Simulation summary

formula & system & method & remark & minimum Xe ion energy to give the threshold recoil (for any lasting damage) [eV] & minimum electron energy to give the threshold recoil (for any lasting damage) [keV] \\
\hline
WSe2 (tungsten selenide) & lattice Se atom given an initial recoil energy, 2H polytype (3 W neighbours), 150-atom box at 0 K on the r2SCAN+rVV10 lattice, knock-on velocity parallel to [-1 0.04 0.96 0.42], 4° from head-on at a bonded neighbour, clearing the W atom 2.5 Å ahead by 0.2 Å & r2SCAN molecular dynamics & not checked against measurements; from the kinematics of one head-on collision with a free atom & 36.5 & 721 \\